Compound & Symmetry & Case & Theory & Directional harmonic mean hole mass ⟨1/m_h*⟩⁻¹ [m0] & Modulus of rigidity (Hill average) [GPa] & Young's modulus (Voigt–Reuss–Hill average) [GPa] & Hill-averaged Poisson ratio \\
\hline
ZnBr3 & C2 & on the lattice of CdBr3 & DFT-PBEsol & 2.411 & 2.60 & 5.40 & 0.038 \\